GGA-PBEsol run on Sr₂BiAsO₂Te₃ (space group Cm, #8), in the unit cell of Sr₂BiSbO₂Te₃ finished: hole eff. mass (directional harmonic avg.) = 0.244 m_e
rVV10 run on C10H6S2 (space group P-1), at 1.5 GPa (remark: doubtful) finished: hole eff. mass (directional harmonic avg.) = 2.528 m_e
GGA-PBEsol run on Pb₂Hf₇O₁₆ (space group R3̄, #148), +3.6% [11̄00]/[0001] shear strain (remark: doubtful) finished: hole eff. mass (directional harmonic avg.) = 1.022 m_e
GGA-PBEsol run on MgScAlTe4 (space group I-4), -1% uniaxial strain along [110] finished: hole eff. mass (directional harmonic avg.) = 0.951 m_e, elastic strain energy = 0.349 meV per atom, uniaxial stress σ (positive in tension) = -0.329 GPa
mTASK run on PbFCl-type bismuth(III) oxybromide finished: hole eff. mass (directional harmonic avg.) = 1.051 m_e, median energy of optical excitations = 7.221 eV
r2SCAN meta-GGA run on Cd₃Zn₃S₂Se₄ (space group Pm, #6), biaxially strained by +1.6% in the (001) plane, cell otherwise fixed finished: hole eff. mass (directional harmonic avg.) = 0.335 m_e, elastic strain energy = 4.749 meV per atom, average in-plane normal stress (+ tensile, − compressive) = 2.065 GPa
r2SCAN meta-GGA run on Pb₂AlNbO₆ (space group Fm3̄m, #225), -1.2% strain applied along the [110] axis finished: hole eff. mass (directional harmonic avg.) = 0.444 m_e, elastic strain energy = 1.579 meV per atom, uniaxial stress σ (positive in tension) = -3.246 GPa
GLLB-SC run on BaPtO3 (space group Cmcm) finished: hole eff. mass (directional harmonic avg.) = 1.912 m_e
r2SCAN+rVV10 run on Te₂Se (space group P6₃mc, #186), +3% strain applied along the [0001] axis (remark: doubtful) finished: hole eff. mass (directional harmonic avg.) = 0.364 m_e
optB88-vdW run on YOBr (yttrium oxide bromide) (space group P4/nmm, #129), in the unit cell of SbOBr finished: hole eff. mass (directional harmonic avg.) = 0.985 m_e
mBJ run on Al₅As₃Se₃ (space group Pmm2, #25), 1 GPa finished: hole eff. mass (directional harmonic avg.) = 1.040 m_e
mBJ run on InTaP2O8 (space group C2/m) (remark: doubtful) finished: hole eff. mass (directional harmonic avg.) = 3.457 m_e
MS2 run on KMg₄As₃ (space group R3̄m, #166), in the unit cell of KMg₄Sb₃ finished: hole eff. mass (directional harmonic avg.) = 0.291 m_e
mBJ run on skippenite (Bi2Se2Te) (space group R-3m), +2.4% uniaxial strain along [0001] finished: hole eff. mass (directional harmonic avg.) = 0.691 m_e, median energy of optical excitations = 2.712 eV
vdW-DF3-opt1 run on TaNiGa (space group F4̄3m, #216) (remark: doubtful: the gap is so narrow that the bands may be inverted) finished: hole eff. mass (directional harmonic avg.) = 0.174 m_e
M11-L run on 3R beta-CuCNS, +1.6% strain applied along the [112̄0] axis finished: hole eff. mass (directional harmonic avg.) = 0.857 m_e
r2SCAN+D3(BJ)-ATM run on Y₃GaO₆ (space group R3, #146) (remark: doubtful) finished: hole eff. mass (directional harmonic avg.) = 2.739 m_e
r2SCAN+rVV10 run on W₃Se₂Te₄ (space group P3m1, #156), +1.6% strain along [11̄00], no Poisson relaxation finished: hole eff. mass (directional harmonic avg.) = 0.611 m_e, elastic strain energy = 2.860 meV per atom, uniaxial stress σ (positive in tension) = 2.334 GPa
OFR2 run on CsK₂Au₃Sb₂ (space group R3̄m, #166) finished: hole eff. mass (directional harmonic avg.) = 0.409 m_e, median energy of optical excitations = 2.868 eV
r2SCAN+D4 run on C₁₀H₂₄Cu₂N₄O₈ (space group P1̄, #2), 0.5 GPa (remark: not the ground state; doubtful) finished: hole eff. mass (directional harmonic avg.) = 3.237 m_e
GLLB-SC run on PbZn₅Te₆ (space group P3m1, #156) finished: hole eff. mass (directional harmonic avg.) = 0.368 m_e
GGA-PBEsol run on SrGeTe₂ (space group P4/mmm, #123) (remark: doubtful) finished: hole eff. mass (directional harmonic avg.) = 0.138 m_e
GGA-PBEsol run on MgBeZn₂S₄ (space group I4̄2m, #121) finished: hole eff. mass (directional harmonic avg.) = 0.464 m_e, GH = 33.69 GPa, VRH Young's modulus = 88.18 GPa, elastic constant C11 = 110.6 GPa, elastic constant C12 = 62.93 GPa
r2SCAN meta-GGA run on LiAlS₂ (lithium aluminum disulfide) (space group I4̄2d, #122) finished: hole eff. mass (directional harmonic avg.) = 0.759 m_e, GH = 24.12 GPa, VRH Young's modulus = 62.17 GPa, elastic constant C11 = 71.08 GPa, elastic constant C12 = 30.02 GPa
DFT-LDA run on Li₂Ga₂O₃Te (space group C2, #5) finished: hole eff. mass (directional harmonic avg.) = 1.394 m_e
PBEsol+U+D4 run on Zn2SeO (space group P-4m2) (remark: doubtful) finished: hole eff. mass (directional harmonic avg.) = 0.613 m_e
vdW-DF-cx run on C₇H₄NiO₂S₇ (space group C2/c, #15), 2 GPa finished: hole eff. mass (directional harmonic avg.) = 2.718 m_e
optB88-vdW run on CsNa2PO4 (space group I-42m) (remark: doubtful) finished: hole eff. mass (directional harmonic avg.) = 1.964 m_e
rMGGAC run on AlAsSiS (space group P3m1, #156), biaxially strained by +1% in the (0001) plane, cell otherwise fixed finished: hole eff. mass (directional harmonic avg.) = 0.642 m_e, median energy of optical excitations = 5.663 eV
N12 run on NaZn2AlSe4 (space group Aem2) (remark: doubtful) finished: hole eff. mass (directional harmonic avg.) = 0.803 m_e
r2SCAN meta-GGA run on KMnCl3 (space group Pm-3m), -3% biaxial strain in the (111) plane (remark: doubtful) finished: hole eff. mass (directional harmonic avg.) = 1.114 m_e
GGA-PBEsol run on MgHg₂ZnSe₄ (space group Ama2, #40) (remark: doubtful: the gap is so narrow that the bands may be inverted) finished: hole eff. mass (directional harmonic avg.) = 0.091 m_e